Relaxed structures from a DFT study of W on Ga's site near the interface of amorphous HfO2 on amorphous InGa3Zn2O8

They can include metastable forms and reference structures, such as a clean host or a free molecule. Learned potentials proposed many of the starting structures, and made any amorphous part.

A periodic cell (Ga29Hf40In10O160WZn20, charge +2, net moment 1 μB), relaxed in r2SCAN:
260
Lattice="11 0 0 0 11 0 0 0 25.96" pbc="T T T"
Ga 0.998 4.915 0.065
O 6.155 8.412 0.211
O 0.917 1.355 0.544
O 0.903 7.713 0.463
O 4.477 10.959 0.633
O 4.564 5.669 0.731
Zn 4.751 1.9 0.81
O 3.441 8.253 0.871
W 1.788 9.314 0.899
O 10.178 5.929 1.014
In 10.003 2.385 1.2
O 0.163 10.001 1.276
O 7.217 10.326 1.328
Zn 7.379 1.285 1.542
O 1.839 5.481 1.668
O 7.207 5.614 1.655
Zn 6.946 7.525 1.823
Ga 5.385 9.829 1.782
In 9.238 9.899 1.964
O 3.321 2.192 2.145
Zn 5.682 4.466 2.133
Ga 0.485 6.677 2.218
Ga 1.688 1.301 2.267
O 6.082 2.487 2.337
O 8.793 7.9 2.33
In 3.545 6.751 2.442
O 2.416 10.383 2.35
O 8.89 3.607 2.54
Ga 8.907 5.454 2.536
O 9.215 0.922 2.567
O 0.671 2.994 2.551
Zn 2.621 3.919 2.727
O 1.548 8.074 2.837
O 5.271 8.102 2.853
O 5.407 10.87 3.345
O 4.269 4.928 3.405
Zn 4.598 1.635 3.586
O 10.584 5.801 3.588
Zn 7.735 2.785 3.831
Ga 1.175 9.68 3.813
O 1.133 0.683 4.039
Ga 0.223 4.09 4.013
O 10.243 9.66 3.994
O 8.105 6.02 4.207
In 9.034 7.89 4.513
In 10.058 0.843 4.602
O 1.942 4.338 4.613
Ga 6.701 10.676 4.605
Ga 5.493 7.953 4.723
O 3.354 6.962 4.753
O 7.139 8.913 4.75
O 7.986 1.021 5.005
O 6.519 3.573 5.042
O 10.174 3.014 5.073
O 3.737 2.017 5.213
Ga 3.522 5.126 5.197
Ga 7.159 5.185 5.528
O 1.641 9.31 5.549
O 5.814 6.43 5.667
In 1.99 1.242 6.003
O 5.896 0.254 6.134
Ga 2.776 8.023 6.141
Zn 5.04 2.926 6.275
O 4.576 8.698 6.321
O 9.791 7.859 6.435
O 10.849 0.317 6.562
Zn 0.031 9.301 6.734
Ga 7.473 1.114 6.889
Ga 10.45 3.385 6.87
O 4.09 4.588 6.869
O 7.92 5.198 7.227
Ga 4.753 10.346 7.213
O 1.103 2.662 7.27
O 10.528 5.137 7.337
Zn 5.693 7.186 7.416
O 3.033 10.989 7.388
O 9.109 2.289 7.618
O 6.331 2.378 7.613
Ga 9.123 6.61 7.632
O 2.033 7.46 7.712
O 8.353 10.73 7.819
O 7.431 7.644 8.214
Ga 9.974 0.588 8.261
Zn 0.929 5.898 8.306
In 7.713 3.643 8.699
O 0.376 9.842 8.674
O 5.805 10.397 8.697
Ga 4.199 4.688 8.823
O 4.565 6.676 8.89
Ga 7.474 9.4 8.894
Ga 2.193 10.347 8.915
Zn 1.769 2.661 9.008
O 3.772 2.875 9.129
Zn 5.471 1.593 9.224
O 10.216 6.917 9.22
Ga 2.873 7.411 9.46
O 3.485 9.198 9.549
O 6.015 4.631 9.614
O 2.389 5.485 9.603
O 1.943 0.789 9.971
Ga 10.727 8.697 10.044
O 9.934 1.011 10.085
O 7.205 2.054 10.093
In 6.331 6.642 10.225
O 8.959 9.329 10.161
O 8.883 4.17 10.453
O 6.444 8.81 10.512
O 1.364 7.862 10.604
Ga 9.572 5.883 10.691
Ga 4.898 9.912 10.662
O 4.849 0.737 10.808
O 1.146 3.153 10.752
Ga 8.315 0.923 11.028
Zn 0.516 0.451 11.186
In 3.304 2.008 11.21
O 8.163 6.858 11.212
Ga 1.856 4.815 11.413
Zn 7.226 3.467 11.556
O 3.557 4.036 11.668
O 10.995 5.332 11.69
Ga 7.966 8.796 11.718
O 5.05 6.701 11.873
O 0.099 9.61 11.873
In 10.274 3.139 12.001
O 7.705 10.672 12.228
O 4.513 9.387 12.371
O 8.342 2.1 12.518
Ga 4.738 5.072 12.521
Ga 1.149 8.05 12.502
O 2.117 6.332 12.827
O 2.789 0.934 12.919
O 10.97 1.299 12.851
O 6.258 4.161 12.975
Zn 5.677 8.078 13.178
O 1.304 3.733 13.326
O 10.594 7.411 13.406
O 7.58 8.243 13.409
Zn 10.349 10.397 13.473
Zn 3.446 10.222 13.617
O 9.723 4.19 13.805
Hf 0.255 5.522 13.865
Hf 7.424 0.805 14.081
Hf 1.564 1.957 14.092
O 2.114 8.619 14.071
O 4.294 5.231 14.368
Zn 8.923 7.438 14.522
O 5.741 2.027 14.678
Hf 3.182 6.912 14.699
O 8.908 10.659 14.756
Hf 5.744 4.016 15.018
O 4.916 7.936 14.964
O 0.501 10.751 15.06
O 8.488 2.131 15.346
O 6.106 10.609 15.255
O 1.669 5.656 15.369
O 3.061 2.464 15.471
O 3.284 10.583 15.522
O 7.333 5.061 15.595
O 10.08 5.951 15.615
O 0.441 2.146 15.784
Hf 9.133 4.086 15.79
Hf 9.945 0.829 16.113
Hf 4.594 0.99 16.064
Hf 1.571 9.454 16.137
O 7.946 7.843 16.156
Hf 6.173 8.847 16.381
O 2.706 7.659 16.603
O 10.998 8.1 16.706
O 5.415 3.957 17.015
O 10.964 4.105 17.041
Hf 1.851 2.996 17.128
Hf 0.689 6.199 17.066
O 5.486 7.171 17.546
O 10.11 10.366 17.516
O 5.936 1.202 17.576
O 8.457 4.252 17.72
Hf 9.14 8.482 17.708
Hf 6.866 5.617 17.774
O 9.527 1.795 17.908
O 3.495 1.856 17.858
O 4.938 9.691 17.911
O 7.492 9.693 17.858
O 2.119 10.104 17.902
O 2.189 4.813 18.026
Hf 3.706 8.045 18.405
O 1.071 1.845 18.601
O 8.259 6.838 18.679
Hf 5.273 2.849 18.752
Hf 10.079 3.612 18.878
O 10.783 5.738 18.921
O 1.666 7.488 18.973
Hf 6.351 10.904 19.127
Hf 10 0.36 19.283
Hf 2.628 0.521 19.284
O 6.078 4.765 19.407
O 10.146 8.447 19.533
O 6.901 2.099 19.746
O 3.836 6.432 19.668
Hf 1.779 5.59 19.917
O 4.603 0.925 19.974
O 3.222 9.377 20.085
O 8.256 10.788 20.1
O 8.881 4.518 20.246
O 0.745 10.792 20.191
O 4.146 3.432 20.373
O 0.721 3.879 20.397
Hf 9.469 6.499 20.412
Hf 1.003 8.763 20.442
O 9.838 2.049 20.459
O 6.052 9.679 20.856
Hf 4.747 5.296 21.134
O 2.355 1.557 21.191
Hf 7.649 3.223 21.209
O 0.405 6.831 21.267
O 8.034 7.666 21.322
Hf 0.547 2.246 21.533
O 2.647 5.617 21.762
Hf 4.329 9.001 21.836
Hf 7.939 9.614 21.753
Hf 4.252 1.964 21.897
O 10.061 9.589 21.887
O 6.649 4.863 21.951
O 5.271 7.139 22.013
O 2.247 8.484 22.184
O 6.277 2.11 22.448
O 9.159 5.685 22.468
O 4.262 10.932 22.504
O 4.248 3.895 22.846
O 8.802 2.743 22.85
Hf 7.236 6.601 22.906
Hf 1.599 6.799 23.047
O 0.522 3.393 23.165
O 0.431 0.827 23.392
O 7.075 8.649 23.494
O 8.43 10.837 23.475
Hf 10.386 10.167 23.69
Hf 9.723 4.334 23.82
O 0.157 8.275 23.91
O 4.287 8.899 24.026
O 3.192 1.643 24.12
Hf 7.298 2.092 24.266
O 5.791 5.918 24.444
O 3.076 6.304 24.391
O 0.276 5.803 24.481
Hf 4.064 10.853 24.537
O 6.087 0.338 24.626
Hf 1.327 2.159 24.717
Hf 4.224 4.397 24.72
O 8.424 6.556 24.726
O 8.068 3.885 24.905
Hf 7.352 9.855 25.093
Hf 4.566 7.361 25.301
O 2.142 10.136 25.305
O 5.555 2.982 25.364
O 2.407 3.824 25.432
Hf 10.1 7.374 25.376
O 9.307 9.303 25.487
O 10.76 3.524 25.59
Zn 7.191 5.329 25.74
O 8.424 1.345 25.85

A periodic cell (Ga29Hf40In10O160WZn20, charge -1), relaxed in r2SCAN:
260
Lattice="11 0 0 0 11 0 0 0 25.96" pbc="T T T"
Ga 0.887 4.825 0.246
O 0.618 1.354 0.428
O 3.276 7.944 0.47
O 4.624 5.586 0.609
O 3.923 10.869 0.648
W 2.162 9.36 0.814
O 0.488 8.277 0.885
Zn 4.752 1.815 1.042
O 10.378 5.919 0.97
In 9.717 2.464 1.109
O 7.66 9.968 1.308
Zn 7.301 0.864 1.683
O 1.891 5.569 1.667
O 7.183 5.872 1.741
Zn 6.994 8.008 1.826
In 9.738 9.825 1.843
O 1.197 10.487 2.021
O 6.305 2.577 2.112
Zn 5.798 4.491 2.114
Ga 1.406 1.414 2.189
O 3.193 2.034 2.226
O 0.621 3.16 2.338
In 3.629 6.638 2.338
Ga 0.637 6.884 2.282
O 8.951 7.811 2.345
Ga 4.221 9.833 2.381
O 9.303 0.908 2.505
O 8.998 3.838 2.577
Ga 8.927 5.749 2.558
Zn 2.643 3.848 2.748
O 1.986 8.132 2.81
O 5.134 8.102 2.836
O 5.643 0.083 2.867
O 4.286 4.85 3.354
Zn 7.67 2.873 3.634
O 10.687 5.97 3.566
Zn 4.14 1.152 3.866
Ga 0.103 4.164 3.86
O 10.363 9.685 3.931
Ga 1.505 9.8 3.888
O 3.356 10.317 3.966
O 1.126 0.881 4.108
O 8.28 6.094 4.339
Ga 6.694 10.666 4.327
O 1.85 4.3 4.545
In 9.044 8.043 4.533
In 10.035 0.847 4.606
O 7.02 8.899 4.614
Ga 5.368 7.875 4.707
O 3.388 6.825 4.825
O 7.961 0.87 5.035
O 10.197 3.064 5.039
O 6.627 3.634 4.999
O 3.673 2.328 5.245
Ga 3.457 4.972 5.177
Ga 7.259 5.228 5.543
O 1.447 9.095 5.599
O 5.611 0.271 5.725
O 5.901 6.444 5.682
In 1.929 1.489 6.016
Ga 2.688 7.904 6.129
Zn 5.182 3.01 6.181
O 4.495 8.611 6.342
O 9.615 8.06 6.524
O 10.893 0.457 6.621
Ga 7.15 0.747 6.84
Ga 10.489 3.565 6.798
Zn 10.958 9.42 6.787
O 4.139 4.601 6.879
Ga 4.609 10.345 6.959
O 10.564 5.346 7.17
O 2.96 0.064 7.316
O 1.174 2.952 7.285
O 7.937 5.217 7.281
Zn 5.639 7.196 7.4
O 6.378 2.285 7.522
Ga 9.128 6.658 7.617
O 9.309 2.532 7.768
O 2.042 7.412 7.763
O 8.431 10.767 7.808
Ga 9.928 0.815 8.238
O 5.961 10.546 8.213
Zn 0.931 5.881 8.318
O 7.378 7.64 8.262
In 7.711 3.597 8.654
O 0.421 9.818 8.706
Ga 4.204 4.668 8.802
Ga 7.489 9.427 8.831
O 4.555 6.656 8.915
Ga 2.203 10.371 8.864
Zn 1.734 2.682 9.031
Zn 5.441 1.549 9.121
O 3.774 2.855 9.15
O 10.205 6.916 9.251
Ga 2.873 7.41 9.465
O 3.524 9.22 9.497
O 6.022 4.602 9.617
O 2.371 5.462 9.632
O 1.945 0.796 9.967
Ga 10.731 8.697 10.033
O 9.896 1.042 10.125
O 7.146 2.037 10.073
In 6.349 6.653 10.15
O 8.945 9.343 10.161
O 6.392 8.922 10.418
O 8.847 4.176 10.498
O 1.395 7.884 10.629
O 4.832 0.653 10.697
Ga 9.541 5.891 10.704
O 1.122 3.142 10.788
Ga 4.8 9.85 10.76
Ga 8.256 0.918 11.019
Zn 0.492 0.454 11.158
In 3.342 1.993 11.174
O 8.129 6.888 11.211
Ga 1.845 4.808 11.42
Zn 7.177 3.48 11.508
O 3.55 4.024 11.692
O 10.98 5.348 11.702
Ga 7.919 8.825 11.68
O 5.109 6.707 11.853
O 0.098 9.622 11.882
In 10.231 3.121 11.971
O 7.627 10.684 12.232
O 4.458 9.331 12.447
O 8.303 2.094 12.516
Ga 4.75 5.082 12.493
Ga 1.149 8.065 12.509
O 2.114 6.354 12.84
O 2.861 0.975 12.934
O 0.007 1.313 12.869
O 6.233 4.125 12.979
Zn 5.69 8.033 13.215
O 1.335 3.78 13.339
O 10.593 7.431 13.425
O 7.577 8.274 13.387
Zn 10.357 10.415 13.47
Zn 3.423 10.239 13.673
O 9.733 4.168 13.803
Hf 0.239 5.53 13.86
Hf 7.413 0.815 14.076
Hf 1.605 2.011 14.069
O 2.104 8.632 14.095
O 4.287 5.254 14.346
Zn 8.933 7.509 14.516
O 5.736 2.016 14.691
Hf 3.165 6.917 14.704
O 8.896 10.669 14.741
Hf 5.697 4.006 15.021
O 4.907 7.938 14.986
O 0.455 10.685 15.088
O 8.497 2.131 15.342
O 6.095 10.607 15.276
O 1.653 5.665 15.363
O 3.085 2.498 15.49
O 7.29 5.056 15.582
O 10.059 5.949 15.611
O 3.262 10.611 15.559
O 0.488 2.092 15.769
Hf 9.099 4.099 15.776
Hf 9.947 0.821 16.107
Hf 4.603 0.992 16.102
O 7.948 7.887 16.14
Hf 1.553 9.432 16.162
Hf 6.158 8.855 16.416
O 2.696 7.647 16.612
O 10.983 8.084 16.724
O 5.398 3.906 17.016
O 10.946 4.072 17.016
Hf 1.839 2.96 17.145
Hf 0.67 6.179 17.064
O 5.472 7.161 17.546
O 10.081 10.361 17.522
O 5.947 1.181 17.607
O 8.428 4.239 17.7
Hf 9.124 8.469 17.735
Hf 6.834 5.598 17.782
O 3.486 1.838 17.883
O 9.515 1.797 17.899
O 4.928 9.684 17.932
O 7.473 9.668 17.909
O 2.113 10.081 17.912
O 2.176 4.796 18.007
Hf 3.684 8.047 18.426
O 1.036 1.775 18.585
O 8.238 6.81 18.654
Hf 5.275 2.82 18.789
Hf 10.049 3.607 18.873
O 10.749 5.719 18.888
O 1.651 7.476 18.981
Hf 6.385 10.908 19.203
Hf 10.047 0.384 19.273
Hf 2.645 0.482 19.319
O 6.036 4.757 19.389
O 10.133 8.398 19.539
O 3.839 6.449 19.693
O 6.909 2.066 19.788
Hf 1.777 5.581 19.908
O 4.614 0.906 19.98
O 3.228 9.393 20.082
O 8.332 10.77 20.127
O 8.838 4.484 20.23
O 0.75 10.756 20.201
O 0.701 3.872 20.334
O 4.161 3.413 20.403
Hf 9.466 6.455 20.413
O 9.82 2.054 20.491
Hf 0.97 8.729 20.494
O 6.112 9.689 20.914
O 2.34 1.586 21.144
Hf 4.748 5.277 21.174
Hf 7.662 3.175 21.285
O 0.411 6.755 21.255
O 8.034 7.626 21.275
Hf 0.537 2.275 21.549
O 2.647 5.515 21.722
Hf 4.347 8.998 21.831
Hf 8.053 9.567 21.791
O 6.67 4.837 21.922
O 10.204 9.425 21.928
Hf 4.215 1.984 21.965
O 5.283 7.124 22.059
O 2.281 8.382 22.133
O 9.174 5.664 22.429
O 6.251 2.058 22.496
O 4.198 10.931 22.47
O 4.284 3.909 22.874
Hf 7.296 6.581 22.91
O 8.72 2.799 22.975
Hf 1.641 6.697 23.06
O 0.469 3.444 23.153
O 0.406 0.877 23.275
O 7.201 8.6 23.496
O 8.573 10.73 23.461
Hf 10.572 10.111 23.723
Hf 9.648 4.387 23.916
O 3.14 1.693 23.993
O 0.349 8.197 23.962
O 4.267 8.913 23.957
O 3.184 6.209 24.266
Hf 7.129 2.147 24.41
O 5.911 5.815 24.386
O 0.361 5.777 24.529
Hf 3.949 10.856 24.508
Hf 1.249 2.155 24.69
O 8.578 6.452 24.711
O 6.002 0.245 24.77
Hf 4.149 4.351 24.799
O 8.021 3.875 25.097
Hf 4.748 7.331 25.103
O 1.953 10.254 25.096
Hf 7.457 9.88 25.159
O 5.415 2.858 25.396
Hf 10.235 7.355 25.407
O 9.523 9.349 25.449
O 10.668 3.513 25.549
O 2.329 3.772 25.511
O 8.247 1.224 25.84
Zn 7.224 5.454 25.855
O 6.279 8.307 25.947

A periodic cell (Ga29Hf40In10O160WZn20, net moment 1 μB), relaxed in r2SCAN:
260
Lattice="11 0 0 0 11 0 0 0 25.96" pbc="T T T"
Ga 0.935 4.845 0.209
O 0.697 1.303 0.401
O 3.323 7.886 0.467
O 4.56 0.023 0.636
O 4.658 5.531 0.626
W 2.069 9.284 0.842
Zn 4.868 1.905 1.02
O 10.415 5.914 0.962
In 9.748 2.446 1.101
O 0.29 8.327 1.062
O 7.738 9.928 1.304
Zn 7.306 0.809 1.713
O 1.894 5.519 1.697
O 7.208 5.833 1.738
Zn 6.997 7.981 1.81
In 9.758 9.77 1.97
Zn 5.784 4.508 2.08
O 1.025 10.433 2.132
Ga 1.44 1.329 2.166
O 3.224 1.996 2.22
O 6.338 2.621 2.16
Ga 4.296 9.91 2.223
In 3.65 6.644 2.256
Ga 0.62 6.825 2.316
O 0.643 3.047 2.386
O 9.329 0.911 2.505
O 8.893 7.743 2.45
O 9.043 3.812 2.614
Ga 8.918 5.721 2.602
Zn 2.652 3.813 2.754
O 1.987 8.072 2.808
O 5.153 8.104 2.819
O 5.785 0.107 2.999
O 4.274 4.879 3.375
O 10.681 5.896 3.59
Zn 7.674 2.89 3.654
Zn 4.208 1.153 3.809
Ga 0.111 4.101 3.854
Ga 1.715 9.792 3.854
O 3.519 10.271 3.938
O 10.047 9.701 4.113
O 1.19 0.793 4.169
O 8.273 6.002 4.408
Ga 6.71 10.667 4.499
In 10.069 0.811 4.559
O 1.865 4.263 4.572
In 8.893 7.996 4.6
Ga 5.27 7.899 4.699
O 6.939 8.889 4.746
O 3.377 6.896 4.859
O 7.989 0.993 4.97
O 10.223 2.993 5.038
O 6.635 3.559 5.098
Ga 3.439 5.048 5.158
O 3.695 2.189 5.275
O 1.442 9.104 5.538
Ga 7.171 5.206 5.577
O 5.84 6.45 5.669
O 5.802 0.287 5.984
In 1.933 1.439 6.032
Zn 5.1 3.007 6.223
Ga 2.68 7.959 6.175
O 4.476 8.659 6.389
O 9.621 7.955 6.542
O 10.811 0.384 6.609
Zn 10.906 9.374 6.677
Ga 7.404 1.129 6.778
Ga 10.388 3.445 6.807
O 4.065 4.604 6.866
Ga 4.672 10.375 7.083
O 2.949 0.017 7.317
O 1.037 2.785 7.326
O 7.843 5.223 7.325
O 10.452 5.184 7.324
Zn 5.602 7.205 7.394
O 9.059 2.349 7.588
O 6.29 2.35 7.603
Ga 9.054 6.629 7.666
O 1.968 7.409 7.757
O 8.264 10.786 7.802
Ga 9.883 0.661 8.227
Zn 0.863 5.872 8.328
O 7.324 7.657 8.258
O 5.711 10.418 8.594
In 7.66 3.622 8.703
O 0.343 9.818 8.663
Ga 4.163 4.677 8.807
Ga 2.138 10.354 8.85
O 4.504 6.664 8.901
Ga 7.387 9.439 8.856
Zn 1.721 2.683 9.039
O 3.731 2.868 9.138
Zn 5.436 1.525 9.18
O 10.155 6.912 9.25
Ga 2.813 7.399 9.468
O 3.406 9.201 9.54
O 5.967 4.623 9.63
O 2.332 5.458 9.621
O 1.912 0.788 9.939
Ga 10.679 8.7 10.019
O 9.89 1.028 10.058
O 7.152 2.037 10.09
O 8.901 9.35 10.128
In 6.292 6.662 10.177
O 8.839 4.168 10.462
O 6.381 8.863 10.488
O 1.308 7.843 10.611
Ga 9.52 5.882 10.716
Ga 4.805 9.897 10.655
O 4.813 0.717 10.793
O 1.114 3.139 10.789
Ga 8.284 0.926 11.019
Zn 0.48 0.451 11.148
In 3.281 2.004 11.196
O 8.106 6.872 11.2
Ga 1.827 4.811 11.432
Zn 7.183 3.462 11.54
O 3.527 4.027 11.692
O 10.953 5.323 11.697
Ga 7.915 8.817 11.686
O 5.041 6.702 11.857
O 0.055 9.614 11.854
In 10.238 3.144 12.015
O 7.67 10.685 12.223
O 4.445 9.36 12.362
O 8.319 2.105 12.506
Ga 4.724 5.075 12.512
Ga 1.114 8.052 12.494
O 10.949 1.296 12.825
O 2.088 6.33 12.819
O 2.768 0.935 12.906
O 6.235 4.153 12.967
Zn 5.653 8.079 13.168
O 1.274 3.733 13.342
O 10.561 7.412 13.397
O 7.554 8.261 13.383
Zn 10.342 10.41 13.464
Zn 3.423 10.228 13.624
O 9.694 4.197 13.807
Hf 0.233 5.526 13.874
Hf 7.402 0.809 14.082
Hf 1.538 1.946 14.091
O 2.082 8.622 14.057
O 4.29 5.248 14.363
Zn 8.902 7.465 14.508
O 5.716 2.029 14.679
Hf 3.169 6.928 14.693
O 8.901 10.665 14.74
Hf 5.737 4.023 15.021
O 4.904 7.953 14.955
O 0.512 10.784 15.043
O 6.103 10.616 15.249
O 8.461 2.131 15.338
O 1.66 5.672 15.359
O 3.02 2.437 15.48
O 3.286 10.579 15.52
O 7.331 5.062 15.585
O 10.074 5.947 15.619
O 0.39 2.178 15.76
Hf 9.135 4.08 15.803
Hf 9.929 0.837 16.104
Hf 4.591 0.99 16.088
O 7.95 7.875 16.137
Hf 1.556 9.463 16.145
Hf 6.167 8.86 16.393
O 2.702 7.674 16.588
O 10.996 8.103 16.689
O 5.4 3.928 16.998
O 10.969 4.11 17.047
Hf 1.832 2.976 17.14
Hf 0.695 6.205 17.071
O 5.485 7.179 17.524
O 10.13 10.375 17.498
O 5.952 1.198 17.578
O 8.446 4.252 17.71
Hf 9.142 8.486 17.716
Hf 6.867 5.626 17.771
O 9.516 1.816 17.889
O 3.494 1.857 17.873
O 4.945 9.703 17.902
O 7.498 9.699 17.864
O 2.123 10.11 17.888
O 2.206 4.805 18
Hf 3.704 8.063 18.41
O 1.037 1.782 18.57
O 8.268 6.831 18.643
Hf 5.293 2.842 18.767
Hf 10.073 3.625 18.888
O 10.783 5.735 18.901
O 1.674 7.485 18.957
Hf 6.413 10.933 19.172
Hf 10.078 0.402 19.253
Hf 2.671 0.496 19.311
O 6.066 4.776 19.373
O 10.165 8.412 19.509
O 3.866 6.472 19.679
O 6.936 2.084 19.754
Hf 1.806 5.589 19.902
O 4.641 0.923 19.963
O 3.248 9.417 20.061
O 8.362 10.776 20.095
O 8.872 4.513 20.236
O 0.771 10.774 20.203
O 0.735 3.874 20.339
O 4.186 3.433 20.379
Hf 9.498 6.48 20.416
O 9.849 2.064 20.481
Hf 0.998 8.741 20.476
O 6.133 9.703 20.879
O 2.373 1.596 21.139
Hf 4.78 5.299 21.157
Hf 7.681 3.193 21.262
O 0.449 6.778 21.255
O 8.039 7.627 21.252
Hf 0.568 2.271 21.545
O 2.681 5.536 21.711
Hf 4.375 9.03 21.828
Hf 8.058 9.571 21.757
Hf 4.258 1.996 21.939
O 6.697 4.861 21.909
O 10.226 9.371 21.897
O 5.301 7.146 22.06
O 2.322 8.409 22.119
O 9.21 5.691 22.439
O 6.29 2.106 22.459
O 4.258 10.96 22.474
O 4.306 3.913 22.846
O 8.768 2.817 22.945
Hf 7.322 6.592 22.91
Hf 1.693 6.727 23.052
O 0.51 3.43 23.155
O 0.487 0.847 23.292
O 8.622 10.76 23.397
O 7.245 8.612 23.471
Hf 10.564 10.111 23.661
Hf 9.706 4.396 23.904
O 3.216 1.689 24.047
O 0.464 8.249 24.029
O 4.341 8.953 23.96
O 3.232 6.208 24.244
Hf 7.217 2.147 24.366
O 5.941 5.821 24.394
O 0.397 5.792 24.509
Hf 4.143 10.909 24.542
O 6.183 0.263 24.564
Hf 1.315 2.163 24.689
O 8.615 6.482 24.719
Hf 4.21 4.355 24.767
O 8.111 3.883 25.094
Hf 4.757 7.362 25.096
Hf 7.52 9.858 25.143
O 5.517 2.89 25.349
O 2.229 10.226 25.253
Hf 10.271 7.368 25.405
O 9.534 9.329 25.351
O 2.381 3.792 25.5
O 10.731 3.503 25.562
Zn 7.272 5.449 25.839
O 8.267 1.248 25.885
O 6.333 8.297 25.93
